DFT results

formula & system & method & remark & result \\
\hline
Al-for-Hf substitution at the (010)-plane 180° ferroelectric domain wall in o-phase (Pca2_1) Hf$_{0.5}$Zr$_{0.5}$O$_2$ & tetragonal pattern continued through the wall, zero offset of the polar layers, cation order of alternating c planes, one defect (q = -1) per 53 Å² of wall, located at (0, 0, 0) in the cell of the nonpolar parent & PBEsol on r²SCAN+rVV10 geometries & not checked against measurements; uncorrected for its images' field, which can attract the wall & abs(ΔE) between the two domains 0.000 eV \\
C54 TiSi2(001) / 4 atomic planes of bcc Mo(110) / C54 TiSi2(001) junction & in bottom-up order, commensurate supercell of 4:11:4 surface cells, at most 2.6% strain, close-packed directions of adjacent crystals misoriented by 13° then 13°, a shortest and c longest & r²SCAN & an idealized interface & net Bader charge per unit area of the lower TiSi$_2$ -0.2 e/nm²; Bader charge per area on the Mo (positive = electron loss) 0.3 e/nm²; Bader net charge per unit area, upper TiSi$_2$ -0.2 e/nm² \\
Al/F co-substituted polar orthorhombic ZrO$_2$, Al at 3.12% of the cation sublattice and F at 1.56% of the anion sublattice & fully relaxed, single Zr$_{31}$AlO$_{63}$F SQS & r²SCAN & - & one third of the trace of the static dielectric tensor at fixed strain 25.6; long-axis (a) static dielectric constant, strain-clamped 21.1; ε$_{22}$^S (static) 27.6; static relative permittivity ε$_r$ along the polar c-axis at constant strain 28.1 \\
H interstitial in amorphous In-Ga-Zn-O (In:Ga:Zn = 2:1:3) & sample of 28 electron-trapping sites, Fermi energy at the conduction band edge & HISS & a learned potential made the glass & share of sites most stable in charge state +1 96 %; share of sites most stable in charge state -1 4 % \\
gas-phase ZrF$_4$(PH$_3$) fragmentation yielding ZrF$_4$ and PH$_3$ & - & ωB97M-V//ωB97X-D3(BJ) & not checked against measurements & dissociation energy at 0 K 0.35 eV \\
the gas-phase dissociation TaBr5 → TaBr4 + Br & - & PBE0-D3(BJ)//ωB97X-D3(BJ) & not checked against measurements & dissociation energy at 0 K 2.88 eV \\
SiOCN (amorphous, 11 at% H, model formula Si$_{40}$O$_{40}$N$_{18}$C$_{10}$H$_{14}$) & one NH3 molecule, min.-energy site, 1 cell, d(center–nearest atom) = 2.33 Å in pristine glass, min. contact d(N···Si) = 2.01 Å & rev-vdW-DF2 on r²SCAN+rVV10 geometries & not checked against measurements; the glass is a bond-switching model & solution energy (relative to the free gas, negative if bound) -0.79 eV \\
P-doped amorphous SiO2 (PSG) with eight Si atoms for every P atom (simulation cell Si$_{32}$P$_4$O$_{74}$) & reaction P-O + H2O → P-OH + H-O of one molecule with one P-O bond, P–O scission at a site chosen as representative, 1.54 Å bond, target P bound to 4 O, leaving-group O shared by 1 P and 1 Si with a bridging angle of 157° & r²SCAN on r²SCAN+rVV10 geometries & the same calculation in r2SCAN+rVV10 missed its lab check on reaction energies; the glass is a bond-switching model & ΔE$_{rxn}$ (vs. free molecule + empty glass, negative = favourable) 0.70 eV \\
Si$_{0.5}$Ge$_{0.5}$(100) 2×1 with a single H bonded to each dimer atom & etch step (*Si)2(*SiH)GeF + HF(g) + H2O(g) → (*Si)2GeF2 + *SiH2 + H2O(g) (HF breaking the Ge-Si dimer bond, with H2O as the proton's relay), four-coordinate germanium site, initial bond distances 1.76 Å to fluorine and 2.40, 2.41 and 2.45 Å to silicon, 1.22 nm² cell & rev-vdW-DF2//r²SCAN+rVV10 & r2SCAN+rVV10 missed its lab check on barriers; one random arrangement of the alloy & activation energy E$_a$, referenced to the adsorbed state 1.47 eV; relative energy of the transition state, with the separated reactants as zero 0.57 eV; E$_a$,rev (from the adsorbed products) 1.48 eV \\
hfac loss from BOC(CF$_3$)(CHC(CF$_3$)(O))* to give B* and hfac* on Ir(211) & hfac: hexafluoroacetylacetonate & r²SCAN+rVV10//rev-vdW-DF2 & not checked against measurements & reaction energy relative to isolated adsorbed species, without coadsorbate interactions 0.30 eV \\
dissociative electron attachment to gas-phase GeCl$_2$(NH$_2$) producing GeCl$_2$⁻ and NH$_2$ & - & CCSD(T)//ωB97X-D3(BJ) & not checked against measurements & thermochemical threshold at 0 K 0.19 eV \\
CH$_2$NH(ads) → CH$_2$N(ads) + H(ads) on Si-terminated Mo$_5$Si$_3$(110) & - & RPBE//rev-vdW-DF2 & - & activation energy from the adsorbed reactant 1.54 eV; transition-state energy referenced to the vapor-phase reactant 0.16 eV \\